Calculated properties

Within r²SCAN, C on O's site next to interstitial Cu in α-quartz SiO2 (P3221) (net spin 2 μB at charge +1 and 1 μB at charge 0) (remark: the spin is unsure; such energies were too low in their lab check) is found to have a vertical luminescence energy for conduction-band electron capture, initial defect charge +1 of 2.96 eV, an E_opt (vertical), electron photoionization to the conduction band from charge 0 of 5.35 eV, a vertical luminescence energy for valence-band hole capture, initial defect charge 0 of 1.26 eV and a vertical absorption energy for exciting a valence band electron to the defect at charge +1 of 3.65 eV.

Disorder due to antisite defects in Si1 Ti1 (Pnma) (chemical long-range order 0.90 (1 ordered, 0 random), spin-polarized from a ferromagnetic start) was studied in r2SCAN on PBEsol geometries (remark: this functional tends to overestimate metals' moments; relaxed without spin), where its mean absolute local magnetic moment equals 0.02 Bohr magnetons and its maximum absolute atomic magnetic moment equals 0.74 Bohr magnetons.

the third transition state in the aqueous cleavage of the Si-N bond of Si(NH2)2-NH in the ring Si(NH2)2NH(SiH2NH)3 (a cluster model of silicon nitride) by acid hydrolysis with H3O⁺ (3 further explicit waters, etchant at 1 mol/L, associative path; at this point: 2 H transfers) was studied in ωB97M-V/SMD//B3LYP-D4, where its Si-N Wiberg bond order (bond to the leaving group) equals 0.72, its intrinsic atomic orbital partial charge on the central silicon atom equals 1.71 e and its IAO charge q(N) of the leaving atom equals -1.17 e.

Zn/Ti co-substituted wurtzite AlN with cation-site fractions of 8.33% Zn and 8.33% Ti ((0001) epitaxial film, +2% biaxial strain, alloy modeled by one Al40Zn4Ti4N48 SQS, polarization reversal of 48 formula units along the lowest path found without constraints) was studied in HSE06 on r2SCAN+rVV10 geometries, where its calculated bandgap (at the transition state) equals 2.80 eV.

Within r2SCAN molecular dynamics, the recoil ejection of Cl from the surface of hydroxylated monoclinic HfO2(001), with 7.6 bridging OH per nm², then modified (OH replaced by Cl: 0.9 per nm²) (kick along the outward normal to the Cl atom, which has 2 Cl-Hf bonds to the surface and is outermost, 1.06 nm² cell at 0 K, one trajectory after a recoil of 6.525 eV) is found to have an E⊥(Cl) at t = 8.8 fs of 5.96 eV, an E⊥(Cl) at t = 17.8 fs of 5.06 eV, an E⊥(Cl) at t = 28.3 fs of 4.21 eV, an E⊥(Cl) at t = 38.8 fs of 3.60 eV, an E⊥(Cl) at t = 50.8 fs of 3.11 eV and an E⊥(Cl) at t = 62.8 fs of 2.77 eV.

Within r2SCAN ΔSCF on r2SCAN+rVV10 geometries, a C atom (bonded to 3 H and Si; one of 2 alike) of intact adsorbed SiMe2(NMe2)2 on clean (110) surface of GaAs (θ = 0.74 nm⁻²) (remark: its lab check passed, but had no case like this) is found to have a BE(C 1s) relative to E_vac of the surface prior to adsorption (single-line experimental calibration) of 289.58 eV.

The reaction Si-O + H2S → Si-SH + H-O of one molecule with one Si-O bond in organosilicate glass (SiCOH) with CH3/Si = 1/3 (Si30C10O55H30 model) (single typical site: bond length 1.62 Å, Si under attack with 4 O neighbors, departing O with 2 Si neighbors and a bond angle of 137°) was studied in PBE0-D3(BJ) on r2SCAN+rVV10 geometries (remark: the glass is a bond-switching model; the attacked bond doesn't fully break), where its calculated HOMO–LUMO gap of the transition-state cell at Γ equals 6.44 eV and its calculated cell bandgap at the Γ point after the reaction equals 6.25 eV.

Within CCSD(T) with measured sublimation enthalpies and rev-vdW-DF2's formation energy of the solid, the reaction Ru(C6H6)(chd)(g) + Al(C2H5)3(g) → RuAl(s) + 2 C6H6(g) + 3 C2H4(g) + 5/2 H2(g) (chd: 1,3-cyclohexadiene) is found to have a reaction enthalpy at 298 K of 0.20 eV.